Ag9Zn2Al (P4/mmm), neutral Ag vacancy (site 3 of 4), 24-atom cell, from the pure elements
functional: r2SCAN+D3(BJ)-ATM+SOC
defect formation energy: 0.8 eV

BiMnCuSe$_{3}$ (P2$_{1}$/m), (001) slab, t$_{film}$ = 16.5 Å
functional: HISS
remark: not the ground state
largest spin moment on one atom: 4.633 μB

Co$_{3}$Fe (P$\bar{3}$m1), (10$\bar{1}$0) slab, t$_{film}$ = 6.4 Å
functional: PBEsol+DMFT
largest lasting moment of a d shell in the paramagnet: 2.327 μB
largest instantaneous moment of a d shell: 2.641 μB

AlAu$_{2}$Ca (Pnma), indium substitutional on aluminum, substitution level 1/8
functional: DFT-PBEsol
density of states within about 0.4 eV of the Fermi level: 0.354 states/eV per atom

Y$_{3}$Sb$_{2}$Se (P$\bar{3}$m1), (11$\bar{2}$0) slab, t$_{film}$ = 8.5 Å
functional: HISS+SOC
work function: 3.4 eV

Cu$_{2}$TeCl$_{6}$ (R$\bar{3}$), sheet, 2 layers thick
functional: mBEEF
electron affinity: 4.4 eV

ZnMnCr$_{2}$F$_{8}$ (C2/m), (100) slab, t$_{film}$ = 3.4 Å
functional: HISS
remark: not the ground state
net moment: 0.9 μB per atom

Si$_{6}$C$_{5}$Ge (P$\bar{4}$m2)
functional: DFT-r2SCAN
lattice constant a: 3.165 Å
lattice constant c: 13.94 Å

PtCo$_{3}$Sc$_{2}$ (P6$_{3}$/mmc), neutral cobalt-on-platinum antisite defect, 36 atoms per supercell, pure elements as reference
functional: DFT-PBEsol
defect formation energy: 1.3 eV

stannite HgCu$_{2}$GeS$_{4}$ (I$\bar{4}$2m), vanadium substitutional on mercury, substitution level 1/5
functional: DFT-PBEsol
net spin moment of the cell: 2.926 μB
largest spin moment on one atom: 2.069 μB

TiCsSeS$_{2}$ (P$\bar{1}$), (100) slab, t$_{film}$ = 10.8 Å
functional: DFT-r2SCAN
surface energy: 0.3 J/m²

Ca$_{4}$Sr$_{4}$Si$_{3}$Ge (I4mm)
functional: SevenNet-l3i5 (machine-learned potential)
bulk modulus: 33 GPa

PtPdTa$_{8}$ (P$\bar{1}$)
functional: DFT-r2SCAN
energy of formation: -0.2 eV per atom

ilmenite SnZnO$_{3}$, iron substitutional on tin, substitution level 1/8
functional: DFT-PBEsol
theoretical gap between filled and empty levels: 0.000 eV

SnCdTlKTe$_{4}$ (I222), (010) slab, t$_{film}$ = 16.8 Å
functional: HISS
electron affinity: 4.1 eV

TaW (Fd-3m), (110) surface, 9.1 Å film
functional: DFT-r2SCAN
surface energy: 3.0 J/m²